Computed values

Within r²SCAN, B3-type AlN with Sc at 33.3% cation-site occupancy (zero stress, one Al32Sc16N48 special quasirandom structure (SQS)) is found to have a lattice constant a of 4.537 Å.
Within ωB97M-V//PBE0-D3(BJ), the gas-phase reaction [Pb(NMe2)2]2 → 2 Pb(NMe2)2 (remark: not checked against measurements) is found to have a dissociation enthalpy ΔH at 298 K of 148.8 kJ mol⁻¹, a Δ_rG (298 K, 1 bar) of 86 kJ mol⁻¹, a Δ_rG (500 K, 1 bar) of 43 kJ mol⁻¹ and a Δ_rG (700 K, 1 bar) of 0.0 kJ mol⁻¹.
Within LAK on r2SCAN geometries, an O atom (bonded to 2 In and 1 Zn; 3.21 Å from the defect) at interstitial H (charge +1; as a hydroxyl; nearest metals Zn at 2.5 Å, Zn at 2.7 Å, Ga at 2.8 Å, In at 2.8 Å and In at 2.9 Å) in amorphous In-Ga-Zn oxide (In:Ga:Zn = 2:2:1) (remark: such values missed their lab check; a learned potential made the glass) is found to have a ¹⁷O quadrupolar coupling constant C_Q of 5.24 MHz.
Cl on N's site in BN (F-43m) (charge +1, 1 unpaired electron, no free-carrier scattering, 1e20 defects/cm³) was studied in PBEsol (partly with r2SCAN force constants) + T-matrix and Boltzmann transport (remark: the same calculation in r2SCAN missed its lab check on dopants that give free carriers; leaves out scattering by the defect's spin or reorientation; rough, as a distortion around the defect is nearly unstable; rough, as it relaxed to another structure than r2SCAN's; that move may be an artifact of one k-point), where its κ_lat at 300 K with the defects modeled as pure mass disorder equals 515 W/m-K.
An Al atom (bonded to 4 O at 1.74 to 1.79 Å; 2.9 Å into the amorphous Al2O3 from the electrode's outer plane) in a stack of Pt(111)/a-Al2O3/Pt(111) was studied in LAK ΔSCF on r2SCAN geometries (remark: atoms' shifts narrowly missed their lab check; one small model of the interface; the oxide's binding energies are probably too high), where its XPS binding energy of Al 2p with respect to the Fermi level, calibrated to a single experimental line equals 73.63 eV.
Within r²SCAN, a substrate-free layer, 0.62 nm thick, parallel to the (010) plane of titanium disilicide (TiSi2) (Fddd) (9-atomic-layer slab, Si termination on both sides, each truncated 0.72 Å above the underlying Ti layer, current in the [100] direction at 300 K, axes chosen so that a < b < c) (remark: not checked against measurements) is found to have a G_ball/W (ΔE_F = -0.2 eV) of 3.25 G₀/nm, a G_ball/W (ΔE_F = -0.1 eV) of 3.48 G₀/nm, a G_ball/W (ΔE_F = +0.1 eV) of 4.38 G₀/nm and a G_ball/W (ΔE_F = +0.2 eV) of 3.81 G₀/nm.
One CH4 molecule in P-doped silica glass (PSG, atomic P/Si = 1/8, Si32P4O74 supercell) (at one supercell's bottleneck, ringed by 9 Si, 1 P and 10 O atoms and centred 2.12 Å from the nearest atom of the empty host, with a closest H–O contact of 2.07 Å) was studied in r2SCAN+rVV10 (remark: the glass is a bond-switching model), where its jump distance equals 1.9 Å, its max. net displacement of a matrix atom in the diffusion jump equals 1.1 Å, its single-hop migration barrier from the shallower site (coarser settings) equals 0.18 eV and its diffusion barrier of that individual hop from its more stable site, with coarser settings equals 0.31 eV.
Within HSE06 (partly with r2SCAN force constants) + T-matrix and Boltzmann transport, Br_N in 2H-aluminium nitride (defects of charge +2, no scattering by free electrons or holes, mean over crystal directions) (remark: the same calculation in r2SCAN missed its lab check on dopants that give free carriers; the defect's scattering is probably a little low) is found to have a lattice thermal conductivity at 300 K for a defect concentration of 1 × 10¹⁷ cm⁻³ of 338 W/m-K, a phononic thermal conductivity at 300 K with 1 × 10¹⁸ defects per cubic centimeter of 325 W/m-K, a phonon contribution to the thermal conductivity at 300 K with 1 × 10¹⁹ defects per cm³ of 258 W/m-K, a phononic thermal conductivity at 300 K with 1 × 10²⁰ defects per cubic centimeter of 125 W/m-K and a phonon heat conductivity for 1 × 10²¹ defects per cubic centimeter at 300 K of 41.6 W/m-K.
Within HSE06, Ta_Si in diamond cubic elemental silicon (Fd-3m) (most stable configuration of each charge state) is found to have a CTL (+1/0) referenced to the valence band edge, cell volume changed hydrostatically by -1.5% of 0.456 eV, a CTL (+1/0) referenced to the valence band edge, cell volume changed hydrostatically by +1.5% of 0.281 eV, an ε(+1/0) − E_VBM at -2% (001) biaxial strain, lowest-energy orientation of 0.350 eV, an ε(+1/0) − E_VBM at +2% (001) biaxial strain, lowest-energy orientation of 0.012 eV, a (+1/0) charge transition level above the VBM at -1% strain under uniaxial stress along [110], most favorable defect orientation of 0.367 eV and a (+1/0) charge transition level above the VBM at +1% strain under uniaxial stress along [110], most favorable defect orientation of 0.338 eV.
an isolated pair of neutral Na and Rh atoms (lowest electronic state found) was studied in scalar-relativistic r2SCAN, where its HOMO level at 0.5 Å separation equals -5.67 eV, its HOMO level at 0.6 Å separation equals -5.34 eV, its HOMO level at 0.7 Å separation equals -5.60 eV, its HOMO level at 0.8 Å separation equals -4.75 eV, its HOMO level at 0.9 Å separation equals -4.22 eV and its HOMO level at 1 Å separation equals -4.25 eV.
A Ga atom (bonded to 5 O; to 4 O without the defect; 2.66 Å from the defect) at interstitial H (charge +1; as a hydroxyl; nearest metals In at 2.7 Å, Ga at 2.7 Å, In at 2.7 Å, Ga at 2.8 Å and In at 2.9 Å) in amorphous oxide of In and Ga in the atomic ratio 1:1 was studied in r²SCAN (remark: not checked against measurements; a learned potential made the glass; includes a lasting rearrangement of the glass; without the cell's charged background, about 0.2 eV higher per unit of positive charge; with the core hole its sign may differ), where its Ga 1s binding energy shift without final-state effects, relative to the Ga average in the defect-free film equals -0.59 eV and its initial-state Ga 1s core-level binding energy shift relative to the same atom in the defect-free structure equals -0.27 eV.
Within HISS, Cl_O in low-density a-InGaZnO4 (4.75 g/cm³) (E_F = E_C, relative to ½Cl2 and ½O2, O site bonded in the pristine host to Zn at 1.95, 2.00 and 2.05 Å and In at 2.06 Å) (remark: a learned potential made the glass; not checked against measurements; one site in one model; includes a lasting rearrangement of the glass) is found to have a defect formation energy E^f[X^q] for q = +1 of 1.78 eV and a defect formation energy E^f[X^q] for q = -1 of 1.63 eV.